Simulation summary

Formula & Case & Functional & Remark & Result \\
\hline
reduced-density amorphous SiO$_{2}$ & reaction Si-O + HCl → Si-Cl + H-O of one molecule with one Si-O bond, at a typical Si–O–Si linkage of 127°, breaking bond 1.63 Å, target Si bonded to 4 O, leaving O to 2 Si & r²SCAN+rVV10 & this method missed its lab check on reaction energies; the glass is a bond-switching model & overall reaction energy from the free gas molecule and guest-free glass to the product (negative if downhill) 1.10 eV \\
CH$_{3}$CCCHCCHCH* fragmentation step giving CHCHCCHC* + CH$_{3}$C* on a CoSi$_{2}$(110) slab with an Co/Si mixed termination & - & rev-vdW-DF2 & not checked against measurements & ΔE$_{rxn}$ (species adsorbed separately) 0.03 eV \\
reaction Ta((CH3)3CN)(N(CH3)2)3* → Ta(CH3C(CH2)(CH3)N)(N(CH3)2)3* + H* on N-terminated ε-TaN(10-11) & - & optB88-vdW//rev-vdW-DF2 & this method puts whole depositions too far uphill & ΔE$_{rxn}$ (species adsorbed separately) -0.75 eV \\
reaction CHC* → CH* + C* on Al/Cu-terminated η2-CuAl(001) (axes b < c < a) & - & r²SCAN+rVV10//rev-vdW-DF2 & not checked against measurements & ΔE$_{rxn}$ (species adsorbed separately) 0.22 eV \\
NH$_{3}$* dissociation to NH$_{2}$* + H* on CH$_{3}$/Ru(0001) with 6.9 CH$_{3}$ species/nm² & A = 1.02 nm² & optB88-vdW//rev-vdW-DF2 & not checked against measurements & ΔE$_{rxn}$ (species adsorbed separately) 0.27 eV \\
reaction Ni(acac)* + H* → Ni* + Hacac* on Al-terminated NiAl(100) & Hacac: acetylacetone (enol), acac: acetylacetonate & r²SCAN+rVV10//rev-vdW-DF2 & this method puts whole depositions too far uphill & ΔE$_{rxn}$ (species adsorbed separately) 0.47 eV \\
bare Al(111) & reaction WF5* → WF4* + F* (further dissociation; following WF6 → WF5* + F*; the grafted W is bonded to four Al of the surface), 1.10 nm² cell & rev-vdW-DF2//r²SCAN+rVV10 & not checked against measurements; a structure isn't fully relaxed; the initial surface has a lower form; the starting surface has a lower form & reaction energy to the product, at the best site found -0.97 eV \\
c-[CCCH$_{2}$CH$_{2}$CCCH$_{2}$CH$_{2}$]* + O* → c-[CCCH$_{2}$CH$_{2}$CCCH$_{2}$CH]* + OH* on Ir(100) & - & RPBE//rev-vdW-DF2 & not checked against measurements & ΔE$_{rxn}$ (species adsorbed separately) -0.16 eV \\
Al(CH$_{3}$)$_{3}$Cl* fragmentation step giving Al(CH$_{3}$)$_{2}$Cl* + CH$_{3}$* on an Rh(100) slab & - & RPBE//rev-vdW-DF2 & this method puts whole depositions too far uphill & ΔE$_{rxn}$ (species adsorbed separately) -0.83 eV \\
the reaction Al(CH3CH(CH2)CH3)* → Al* + CH3CH(CH2)CH3* on Al-terminated Ni2Al3(10-11) & - & rev-vdW-DF2 & this method puts whole depositions too far uphill & ΔE$_{rxn}$ (species adsorbed separately) -0.24 eV \\
Al(N(CH$_{3}$)$_{2}$)F$_{2}$* → AlF$_{2}$* + N(CH$_{3}$)$_{2}$* over the Al/Ru-terminated RuAl (110) surface & - & RPBE//rev-vdW-DF2 & this method puts whole depositions too far uphill & ΔE$_{rxn}$ (species adsorbed separately) 0.55 eV \\
surface reaction CH$_{3}$CH(CH$_{3}$)NH$_{2}$* → CH$_{3}$CH(CH$_{3}$)NH* + H* over θ-CuAl$_{2}$(101) (Al/Cu termination) & - & r²SCAN+rVV10//rev-vdW-DF2 & not checked against measurements & ΔE$_{rxn}$ (species adsorbed separately) -0.41 eV \\
reaction Hf(NH2)Cp2Cl2* → HfCp2(NH)Cl2* + H* on Hf/N-terminated HfN(100) & - & RPBE//rev-vdW-DF2 & this method puts whole depositions too far uphill; an adsorbate's ring lies on the surface, and has nearly left its metal & ΔE$_{rxn}$ (species adsorbed separately) -0.49 eV \\
a-MgSiO$_{3}$ & reaction Si-O + H2 → Si-H + H-O of one molecule with one Si-O bond, single site chosen for a low-energy product: bond length 1.62 Å, Si under attack bound to 4 O, departing O bound to 1 Si and 2 Mg with angles of 91° and 170° to that bond & r²SCAN+rVV10 & this method missed its lab check on reaction energies; a learned potential made the glass; other bonds change too; the search is unsure in glasses with a metal & overall reaction energy from the free gas molecule and guest-free glass to the product (negative if downhill) 0.35 eV \\
SiIN(C(CH$_{3}$)(NCH$_{3}$))(CH$_{3}$)* → Me-amd* + SiI* over NiSi(010), Ni/Si termination, axes b < a < c & Me-amd: N,N'-dimethylacetamidinate & rev-vdW-DF2 & not checked against measurements & ΔE$_{rxn}$ (species adsorbed separately) -0.56 eV \\
hydroxylated anatase TiO$_{2}$(001) surface with a terminal OH density of 4.7 nm⁻² & reaction O-H* + Ti(OtBu)4 → O-Ti(OtBu)3* + tBuOH (first ligand exchange), surface supercell of 1.28 nm² & ωB97M-V//r²SCAN+rVV10 & not checked against measurements & E$_{rxn}$ (separated products vs. separated reactants) -1.20 eV \\
bare Co(0001) surface & reaction Mo(CO)6 → Mo(CO)5* + CO* (dissociative adsorption), surface supercell of 0.84 nm² & RPBE//r²SCAN+rVV10 & not checked against measurements; the product has a lower form & E$_{rxn}$ (product vs. separated reactants) -0.32 eV \\
decomposition of surface-bound CH$_{3}$CH(CH$_{3}$)OH to surface-bound CH$_{3}$C(CH$_{3}$)OH and hydrogen adatom on Pt(111) & - & RPBE//rev-vdW-DF2 & not checked against measurements & ΔE$_{rxn}$ (species adsorbed separately) 0.10 eV \\
β-Si$_{3}$N$_{4}$(0001) with 6.0 surface NH$_{2}$ and 6.0 surface NH species per square nanometre & reaction N-SiHCl2* + NH2 → N-SiCl2(NH2)* + H (ligand's substitution by a radical; following N-H* + SiHCl3 → N-SiHCl2* + HCl; the grafted Si is bonded to one NH of the surface), surface supercell of 1.50 nm² & rev-vdW-DF2//r²SCAN+rVV10 & not checked against measurements & E$_{rxn}$ (separated products vs. separated reactants) -0.74 eV \\
otherwise uncovered silicon (001) surface with 2×1 periodicity & reaction SiH2Cl* → SiHCl* + H* (decomposition of an adsorbed fragment; the group's H moves to a surface Si atom that is three or more bonds from its site, and its Si atom bonds to a surface Si atom that is two bonds from its site) at the two atoms of one dimer (Si-SiH2Cl and Si-Cl), surface supercell of 2.36 nm² & rev-vdW-DF2//r²SCAN+rVV10 & not checked against measurements; a bare dimer is flat rather than buckled in some state; the reference surface relaxed to a lower form & reaction energy -0.28 eV \\
the reaction AlH2(N(CH3)3)* → AlH2* + N(CH3)3* on Al-terminated D023-ZrAl3(110) & - & rev-vdW-DF2 & this method puts whole depositions too far uphill & ΔE$_{rxn}$ (species adsorbed separately) 0.06 eV \\
the reaction H2O* → OH* + H* on Mo(321) precovered with 7.2 Br per nm² & 1.11 nm² cell & RPBE//rev-vdW-DF2 & not checked against measurements & ΔE$_{rxn}$ (species adsorbed separately) -1.01 eV \\
amorphous hydrogenated silicon carbonitride (a-SiCN:H) containing 21 at.% hydrogen (Si$_{46}$N$_{32}$C$_{26}$H$_{28}$ model) & reaction Si-H + HBr → Si-Br + H2 of one molecule with one Si-H bond, at one 1.49 Å bond picked for a low transition state, with the attacked Si bonded to H at 1.49, N at 1.77, C at 2.01 and C at 2.08 Å, and the leaving H to 1 Si & rev-vdW-DF2 on r²SCAN+rVV10 geometries & the same calculation in r2SCAN+rVV10 missed its lab check on reaction energies; the glass is a bond-switching model; this glass's gap and easiest reactions may be those of defects; the molecule splits at another bond first & ΔE$_{rxn}$ (vs. free molecule + empty glass, by-product removed to the gas phase, negative = favourable) -0.73 eV \\
HI* dissociation step to H* + I* on CoSi(100), Co/Si termination, 6.0 I per nm² precoverage & A = 1.17 nm² & r²SCAN+rVV10//rev-vdW-DF2 & not checked against measurements; the slab's lower magnetic state isn't used & ΔE$_{rxn}$ (species adsorbed separately) -0.17 eV \\
reaction SiCH3(a) → CH3(a) + Si(a) on Mo5Si3(110) (Si termination) & - & RPBE//rev-vdW-DF2 & not checked against measurements & ΔE$_{rxn}$ (species adsorbed separately) 0.70 eV \\
amorphous SiBCN with 8% H (modelled as Si28B24N54C8H10) & reaction B-N + HBr → B-Br + H-N of one molecule with one B-N bond, mean over 3 typical bonds & rev-vdW-DF2 on r²SCAN+rVV10 geometries & the same calculation in r2SCAN+rVV10 missed its lab check on reaction energies; the glass is a bond-switching model; this glass's gap and easiest reactions may be those of defects; many such bonds gave no path; at some sites the attacked bond doesn't fully break & overall reaction energy from the free gas molecule and guest-free glass to the product (negative if downhill) 0.24 eV \\
bare (110) facet of GaSb & etch step (*F)2GaF2 → the surface without it + GaF3(g) (GaF3 leaving; once the site has reacted with 3 F2), cell area 1.58 nm² & r²SCAN+rVV10 & not checked against measurements; other bonds change too & reaction energy to the separated products 1.74 eV \\
Si0.5Ge0.5(100)-(2×1), with one Cl on each dimer atom & etch step (*Ge)GeCl3 + *Si-Cl → *Ge-*Si + GeCl4(g), where the two that stay were already bonded before the step (GeCl4 leaving, with a neighbour's Cl; once the site has reacted with 2 HCl), at the Ge that starts bonded to Cl at 2.15, Cl at 2.15, Cl at 2.16 and Ge at 2.49 Å, whose 2.49 Å bond breaks, 1.22 nm² cell & RPBE//r²SCAN+rVV10 & not checked against measurements; includes the strain of a crowded layer; one random arrangement of the alloy & reaction energy (to the separated products, at the best site found) -0.39 eV \\
a-Al$_{2}$SiO$_{5}$ & reaction Al-O + H2 → Al-H + H-O of one molecule with one Al-O bond, one representative scissile bond (1.87 Å), attacked Al centre bound to 5 O, leaving-group O bound to 4 Al at 84°, 123° and 138° to the scissile bond & r²SCAN on r²SCAN+rVV10 geometries & the same calculation in r2SCAN+rVV10 missed its lab check on reaction energies; a learned potential made the glass; other bonds change too; the search is unsure in glasses with a metal & overall reaction energy from the free gas molecule and guest-free glass to the product (negative if downhill) 2.34 eV \\
amorphous LaAlO3 & reaction Al-O + H2 → Al-H + H-O of one molecule with one Al-O bond, at one 1.78 Å bond picked for a low transition state, with the attacked Al bonded to 4 O, and the leaving O to 3 Al and 1 La at angles of 91°, 92° and 175° to the bond & rev-vdW-DF2 on r²SCAN+rVV10 geometries & the same calculation in r2SCAN+rVV10 missed its lab check on reaction energies; a learned potential made the glass; other bonds change too; the search is unsure in glasses with a metal; the attacked bond doesn't fully break & overall reaction energy from the free gas molecule and guest-free glass to the product (negative if downhill) 0.63 eV \\
H$_{2}$* → 2 H* on aluminum/scandium-terminated Al$_{3}$Sc(111) precovered with 6.0 iodine atoms per square nanometre & A = 1.16 nm² & RPBE//rev-vdW-DF2 & not checked against measurements & ΔE$_{rxn}$ (species adsorbed separately) -0.26 eV \\
a-SnO$_{2}$ & reaction Sn-O + HCl → Sn-Cl + H-O of one molecule with one Sn-O bond, for one representative 2.05 Å Sn–O bond, attacked Sn coordinated by 6 O, leaving O by 3 Sn, at 102° and 130° to the breaking bond & rev-vdW-DF2 on r²SCAN+rVV10 geometries & the same calculation in r2SCAN+rVV10 missed its lab check on reaction energies; a learned potential made the glass; other bonds change too; the search is unsure in glasses with a metal; the molecule falls apart with no barrier; includes a lasting rearrangement of the glass & overall reaction energy from the free gas molecule and guest-free glass to the product (negative if downhill) 2.51 eV \\